Calculated properties

Q: What does HSE06 ΔSCF on r²SCAN+rVV10 geometries give for a surface Al atom (bonded to F and 2 O, and to F of the adsorbate; 1.0 Å below the adsorbate-free surface's top heavy atom) beside intact adsorbed SiF4 on amorphous Al2O3 with 7.2 F per nm² (coverage 0.90 per nm²) (remark: its lab check passed, but had no case like this; one small patch, and a learned potential made the glass; the surface is metastable, as it has a lower form; at best metastable, as a reacted form is lower; a bond of the surface opens)?
A: The ΔEB(Al 2p3/2) relative to the substrate line is 0.29 eV.